Simulation summary

With r2SCAN + dilute-defect thermodynamics, we obtain for Al5W [#182] (0.2 atomic percent excess tungsten) (remark: this method missed its lab check on diffusion in compounds; a lower path may exist; may depend on the cell's size) an apparent activation energy for diffusion parallel to c by the W interstitial mechanism at 300 °C, formation and migration energies combined of 6.09 eV.